Calculated properties

We ran HSE06+D3 on ZrPtSSe<sub>3</sub> (No. 8) and found that its crystal density is 6.754 g cm⁻³, its mean nearest-neighbour distance is 2.498 angstrom, its cell length a is 12.37 angstrom, its lattice parameter b is 3.692 angstrom, its lattice parameter c is 6.075 angstrom and its β angle of the conventional unit cell is 100.2 degrees. We ran PET-MAD-S 1.6 (machine-learned potential) on BaMg<sub>2</sub>Si<sub>2</sub>O<sub>7</sub> (No. 15) (+4.5% biaxial strain parallel to (001), zero out-of-plane strain) (remark: without LO-TO splitting) and found that its highest Γ-point phonon frequency is 1021 1/cm. When scandium vanadium oxide (Sc<sub>3</sub>VO<sub>6</sub>) (No. 146) is calculated with WC, the DOS within ~0.2 eV of E<sub>F</sub> is 0.600 states/eV per atom, the spin polarisation in the vicinity of the Fermi level is 100 % and the highest spin magnetic moment among all atomic sites is 1.741 Bohr magnetons. When silver zirconium telluride (Ag<sub>4</sub>ZrTe<sub>4</sub>) (No. 121) is calculated with r2SCAN, the cell volume per atom is 30.4 Å³/atom. We ran r2SCAN on ordered In<sub>0.2</sub>Ga<sub>0.8</sub>P<sub>0.6</sub>Sb<sub>0.4</sub> (No. 44) (uniaxial [001] strain of +1.6%, laterally clamped) and found that its calculated electronic band gap is 0.23 eV. When intermetallic FeMnPtAu<sub>5</sub> (No. 25) is calculated with HSE06, the calculated electronic band gap is 0.00 eV. When In2Tl2Al3P7 (R3m) is calculated with r2SCAN, the formation enthalpy is -0.34 eV per atom. When lead oxide (PbO<sub>2</sub>) (No. 62) (uniaxial [010] strain of +3%, laterally clamped) is calculated with PBEsol, the strain-induced change in total energy is 6.000 meV atom⁻¹ and the uniaxial stress (+ tensile, − compressive) is 5.035 GPa. When RbCdSbCl6 (P312) is calculated with MACE-MPA-0 (machine-learned potential), the cell volume per atom is 35.0 Å³/atom. We ran HSE06 on 2H-barium nickelate (+2% biaxial strain in the (0001) plane, other dimensions held) (remark: doubtful: two programs disagree under PBEsol) and found that its strain-induced change in total energy is 6.596 meV atom⁻¹. We ran SevenNet-l3i5 (machine-learned potential) on silver zinc tin sulfide (Ag<sub>2</sub>ZnSnS<sub>4</sub>) (No. 40) and found that its formation enthalpy is -0.38 eV per atom. When Ca3PSb (Pmmn) is calculated with PBEsol+D3(BJ), the m<sub>e</sub>* is 0.42 m0.